ZnHfCl6 (zinc hafnium chloride) (space group P-31c, no. 163) by r²SCAN+rVV10 → electron effective mass m_n* (density of states) 2.8 m_0, effective DOS N_c (T = 300 K) 1.2e+20 per cm³, E_CB2 − E_CB1 0.00 eV, m_h 5.4 m_0, valence band DOS mass 14 m_0, VB effective density of states at 300 K 1.3e+21 per cm³
Ca3In2Si3O12 (space group Ia-3d) by r2SCAN → electron effective mass m_n* (density of states) 0.44 m_0, effective DOS N_c (T = 300 K) 7.3e+18 per cm³, E_CB2 − E_CB1 1.33 eV, m_h 14 m_0, valence band DOS mass 24 m_0, VB effective density of states at 300 K 3e+21 per cm³
LiBC4O8 (space group Pnma, no. 62) by r2SCAN → electron effective mass m_n* (density of states) 7.2 m_0, effective DOS N_c (T = 300 K) 4.8e+20 per cm³, E_CB2 − E_CB1 0.00 eV, m_h 14 m_0, valence band DOS mass 13 m_0, VB effective density of states at 300 K 1.2e+21 per cm³
Pb4EuSb3O13 (space group Cm, no. 8) by r2SCAN → electron effective mass m_n* (density of states) 15 m_0, effective DOS N_c (T = 300 K) 1.4e+21 per cm³, energy difference from the first conduction band to the next with the same spin 0.82 eV, separation between E_c↑ and E_c↓ 0.81 eV, m_h 4.4 m_0, valence band DOS mass 4.1 m_0
C18H19NO (space group P-1, no. 2) by r²SCAN+rVV10 → electron effective mass m_n* (density of states) 2.8 m_0, effective DOS N_c (T = 300 K) 1.2e+20 per cm³, E_CB2 − E_CB1 0.10 eV, m_h 16 m_0, valence band DOS mass 8.7 m_0, VB effective density of states at 300 K 6.4e+20 per cm³
orthorhombic PrCrO3 by r²SCAN+U → electron effective mass m_n* (density of states) 2.7 m_0, effective DOS N_c (T = 300 K) 1.1e+20 per cm³, energy difference from the first conduction band to the next with the same spin 0.00 eV, m_h 4.3 m_0, valence band DOS mass 7.6 m_0, VB effective density of states at 300 K 5.3e+20 per cm³
OsPS (space group P21/c, no. 14) by r2SCAN → electron effective mass m_n* (density of states) 1.4 m_0, effective DOS N_c (T = 300 K) 3.9e+19 per cm³, E_CB2 − E_CB1 0.04 eV, m_h 1.1 m_0, valence band DOS mass 5.1 m_0, VB effective density of states at 300 K 2.9e+20 per cm³
K2NpBr6 (space group P-31m) by r²SCAN+rVV10 → electron effective mass m_n* (density of states) 12 m_0, effective DOS N_c (T = 300 K) 1e+21 per cm³, energy difference from the first conduction band to the next with the same spin 0.00 eV, separation between E_c↑ and E_c↓ 0.60 eV, m_h 6.4 m_0, valence band DOS mass 8.7 m_0